{"formula": "α-cristobalite SiO2(101) surface with a single-silanol density of 4.9 nm⁻²", "case": "reaction O-Sn(NMe2)3* + NH3 → O-Sn(NH2)(NMe2)2* + HNMe2 (co-reactant's ligand exchange; following O-H* + Sn(NMe2)4 → O-Sn(NMe2)3* + HNMe2; the grafted Sn is bonded to one O of the surface), 1.63 nm² supercell", "xc": "transition-state theory on RPBE//r2SCAN+rVV10", "remark": "r2SCAN+rVV10 missed its lab check on barriers; the products lie above the transition state", "lg(r/s⁻¹) per free surface site, gas → TS, 1 Torr, 100 °C": -5.2, "lg(r/s⁻¹) per free surface site, gas → TS, 1 Torr, 200 °C": -3.9, "lg(r/s⁻¹) per free surface site, gas → TS, 1 Torr, 300 °C": -3.0, "lg(r/s⁻¹) per free surface site, gas → TS, 1 Torr, 400 °C": -2.4, "log10 of the surface reaction rate constant in s⁻¹, starting from the adsorbed state, at 100 °C": 1.7, "log10 of the surface reaction rate constant in s⁻¹, starting from the adsorbed state, at 200 °C": 3.8}